At the r²SCAN level, Hg substituting for Al in L12 TiAl3 (Pm-3m) (1 in 24) shows a cell parameter a of 3.969 Å, a ⟨d⟩ from the doped site to its 12 NNs of 2.848 Å and a change in cell volume per atom of 0.979 %.